Calculated properties

According to RPBE//rev-vdW-DF2, the *AlH(N(CH3)3) → *Al(N(CH3)3) + *H step on nickel (111) has an activation barrier from the adsorbed reactant of 0.01 eV.
At the optB88-vdW//rev-vdW-DF2 level, the reaction SiH3Br* → SiH3* + Br* on Si-terminated Mo3Si(110) (remark: the same calculation in rev-vdW-DF2 missed its lab check; it probably has a faster way to split) shows an activation barrier from the adsorbed reactant of 0.14 eV and an energy of the transition state relative to the gas-phase reactant of -1.35 eV.
According to RPBE//rev-vdW-DF2, the reaction Ni(Me-amd)* → Ni* + Me-amd* on Al/Ni-terminated NiAl(110) precovered with 5.3 Al(CH3) per nm² (0.94 nm² cell, Me-amd: N,N'-dimethylacetamidinate) (remark: an adsorbed state may be short-lived; the saddle has no imaginary mode on a rigid slab) has an activation barrier from the adsorbed reactant of 0.38 eV and a reverse activation barrier from the separately adsorbed products of 1.04 eV.
At the RPBE//rev-vdW-DF2 level, the reaction CH2NH2* → CH2NH* + H* on Si-terminated NbSi2(10-12) shows an activation barrier from the adsorbed reactant of 1.35 eV.
According to rev-vdW-DF2, the reaction HCOO* → CO2* + H* on Mo(321) (remark: this method missed its lab check) has an activation barrier from the adsorbed reactant of 0.77 eV.
According to optB88-vdW//rev-vdW-DF2, the reaction CH2C* → CHC* + H* on Ru(10-11) (remark: the same calculation in rev-vdW-DF2 missed its lab check) has an activation barrier from the adsorbed reactant of 0.46 eV.
According to rev-vdW-DF2, the reaction Cu(hfac)(vtms)* → Cu(vtms)* + hfac* on Al-terminated θ-CuAl2(001) precovered with 15.9 Al per nm² (1.83 nm² cell, hfac: hexafluoroacetylacetonate, vtms: vinyltrimethylsilane, SiC5H12) (remark: this method missed its lab check on clean surfaces' barriers; the surface itself rearranges; a bond is so stretched that an adsorbate may be little more than its pieces; an adsorbed state may be short-lived; it may split as it lands; the saddle has no imaginary mode on a rigid slab) has an activation barrier from the adsorbed reactant of 0.04 eV.
According to rev-vdW-DF2, the reaction Al(CH3CH(CH2)CH3)(Cp)* → Al(CH3CH(CH2)CH3)* + (Cp)* on Al/Sc-terminated Al3Sc(111) (remark: this method missed its lab check) has an activation barrier from the adsorbed reactant of 0.16 eV.